Formula; Symmetry; System; Functional; Remark; Result
GaHfCo2; P4/mmm, no. 123; -; MACE-MPA-0 (machine-learned potential); without LO-TO splitting; highest phonon wavenumber at q = 0 (without LO–TO splitting) 188 cm^-1
Pd2Nb; C2/m, no. 12; -; revTPSS; -; density of states within about 0.4 eV of the Fermi energy 0.641 states/eV per atom
Sc2MgC; R-3m, no. 166; fixed MgSc2O cell; HSE12s; -; "density of states within about 0.2 eV of the Fermi energy 0.472 states/eV per atom; Fermi-surface average of vF 2.879 10⁵ m/s"
NaSbF6; R-3; on the lattice of NaBiF6; PBEsol; -; theoretical E_gap 5.08 eV